Computed values

r2SCAN meta-GGA predicts that a-Hf<sub>0.54</sub>Zr<sub>0.2</sub>Y<sub>0.15</sub>Si<sub>0.11</sub>O<sub>1.06</sub>N<sub>0.57</sub> (remark: a learned potential made the glass) has a static dielectric constant of 21.4.
r2SCAN+rVV10 gives a-Sb<sub>40</sub>Te<sub>39</sub>Se<sub>21</sub> (remark: a learned potential made the glass) a density of 5.664 g/cm³, a Young's modulus of 19.8 GPa, a mean coordination of 2.62, a mean bond length of 2.810 Å and a formation energy of -0.0713 eV/atom.
r2SCAN meta-GGA predicts that a-ZrO<sub>2</sub>–SiO<sub>2</sub>–Y<sub>2</sub>O<sub>3</sub> (53.4 mol% ZrO<sub>2</sub>, 33 mol% SiO<sub>2</sub>, 13.6 mol% Y<sub>2</sub>O<sub>3</sub>) (remark: a learned potential made the glass) has a static dielectric constant of 14.9.
r2SCAN+rVV10 gives a-Hf<sub>0.61</sub>Zr<sub>0.2</sub>Si<sub>0.19</sub>O<sub>1.31</sub>N<sub>0.46</sub> (remark: a learned potential made the glass) a density of 7.673 g/cm³, a Young's modulus of 150 GPa, a mean coordination of the cations of 5.77, a mean bond length of 2.075 Å and a formation energy of -3.00 eV/atom.
r2SCAN with HSE06's shift predicts that a-S<sub>33</sub>Ge<sub>30</sub>Sb<sub>28</sub>Te<sub>9</sub> (remark: a learned potential made the glass) has a refractive index at 1550 nm of 4.058.
r2SCAN with HSE06's shift predicts that a-In<sub>2</sub>O<sub>3</sub>-SnO<sub>2</sub> (molar ratio 33.3:66.7) (remark: a learned potential made the glass) has a refractive index at 633 nm of 2.126.
r2SCAN with HSE06's shift gives a-In<sub>2</sub>O<sub>3</sub>–ZnO–ZrO<sub>2</sub>–HfO<sub>2</sub> (19 mol% In<sub>2</sub>O<sub>3</sub>, 35.7 mol% ZnO, 27.4 mol% ZrO<sub>2</sub>, 17.9 mol% HfO<sub>2</sub>) (remark: a learned potential made the glass) a refractive index at 633 nm of 2.101.
r2SCAN+rVV10 gives a-Si<sub>0.9</sub>Al<sub>0.1</sub>O<sub>0.76</sub>N<sub>0.79</sub> (remark: a learned potential made the glass) a density of 2.773 g/cm³, a Young's modulus of 167 GPa, a mean coordination of the cations of 4.01, a mean bond length of 1.706 Å and a formation energy of -1.91 eV/atom.
r2SCAN meta-GGA predicts that a-Se<sub>45</sub>Ge<sub>26</sub>S<sub>18</sub>Te<sub>11</sub> (remark: a learned potential made the glass) has a static dielectric constant of 8.03.
r2SCAN with HSE06's shift gives a-Te<sub>59</sub>As<sub>35</sub>Si<sub>6</sub> (remark: a learned potential made the glass) a refractive index at 1550 nm of 4.250.
r2SCAN meta-GGA predicts that a-SiO<sub>2</sub>–SrO (61 mol% SiO<sub>2</sub>, 39 mol% SrO) (remark: a learned potential made the glass) has a static dielectric constant of 8.39.
r2SCAN meta-GGA predicts that a-Si<sub>0.88</sub>Al<sub>0.12</sub>O<sub>0.68</sub>N<sub>0.84</sub> (remark: a learned potential made the glass) has a static dielectric constant of 6.79.